Computed values

Within r2SCAN, PtTeSeS3 (P-1, #2) (remark: doubtful: the gap is so narrow that the bands may be inverted) is found to have a hole mass (harmonic mean over directions) of 0.692 m_e. Within HISS+SOC, the (001) surface of ThCl4 (I41/a) (12.8 Å film) is found to have a computed band gap of 6.18 eV. Within r2SCAN, neutral interstitial W in manganese tungstate (Cmcm, #63) (supercell of 36 atoms) (remark: not the ground state) is found to have a computed widest gap near the Fermi level of 0.864 eV and a computed gap between filled and empty levels of 0.864 eV. Se substituting for Te in Pd7GaAs2Te2 (I4/mmm) (1 in 4) was studied in r2SCAN, where its density of states within about 0.4 eV of the Fermi level equals 0.322 states/eV per atom.